Computed values

1. NaInS2 in P2/m: r²SCAN+rVV10 mass that the first step gives off as S 19.1 %
2. KInS2 in R-3m: r²SCAN+rVV10 mass that the first step gives off as S 14.7 %